Simulation summary

Task: estimate the transition-state theory on ωB97M-V//r2SCAN+rVV10 result for the reaction O-Fe(acac)2* + H2O → O-Fe(OH)(acac)* + Hacac (co-reactant's ligand exchange; following O-H* + Fe(acac)3 → O-Fe(acac)2* + Hacac; the grafted Fe is bonded to one O of the surface) on α-cristobalite SiO2(101) surface with a single-silanol density of 4.9 nm⁻² (1.63 nm² simulation cell) (remark: r2SCAN+rVV10 missed its lab check on barriers; a higher saddle may lie on the way; a lower path may exist; the products lie above the transition state).
Answer: log10 of the rate of crossing the barrier in s⁻¹ (from the gas at 1 Torr, per free site, 100 °C) -1.9, log10 of the rate of crossing the barrier in s⁻¹ (from the gas at 1 Torr, per free site, 200 °C) -1.2, log10 of the rate of crossing the barrier in s⁻¹ (from the gas at 1 Torr, per free site, 300 °C) -0.8, log10 of the rate of crossing the barrier in s⁻¹ (from the gas at 1 Torr, per free site, 400 °C) -0.5, log10 of the rate constant of crossing the barrier in s⁻¹ (from the adsorbed state, 100 °C) -0.1 and log10 of the rate constant of crossing the barrier in s⁻¹ (from the adsorbed state, 200 °C) 2.6

Task: estimate the harmonic transition-state theory on rev-vdW-DF2 result for MoBr4(ads) → MoBr3(ads) + Br(ads) on Si-terminated Mo3Si(110), CH3-precovered at 7.4 nm⁻² (periodic surface cell of 1.35 square nanometres) (remark: this method missed its lab check on clean surfaces' barriers; the layer has a lower arrangement that the search missed; the barrier may be far too high, as the top wasn't joined to the reactant; no saddle, as the path falls straight to the products; may be too fast, as any rise to the separated fragments isn't counted).
Answer: log10 of the forward rate constant in s⁻¹ (200 °C) 2.7, log10 of the forward rate constant in s⁻¹ (300 °C) 3.8 and log10 of the forward rate constant in s⁻¹ (400 °C) 4.6